ZrTi2Al2 (space group P4/mbm) by r²SCAN -> worst-axis resistivity scaling figure of merit ρ0 × λ 38.9 ×10⁻¹⁶ Ω m²
CoPt2Zn (space group P4/mmm) by r²SCAN -> mean net atomic charge of Co from Bader analysis 0.64 e, mean net atomic charge of Pt from Bader analysis -0.63 e, mean net atomic charge of Zn from Bader analysis 0.63 e
In3AgMg2 (space group No. 25) by r²SCAN -> worst-axis resistivity scaling figure of merit ρ0 × λ 12.0 ×10⁻¹⁶ Ω m²
MgMn2P2O8 (space group No. 5) by HSE06 -> calculated Eg^dir 5.04 eV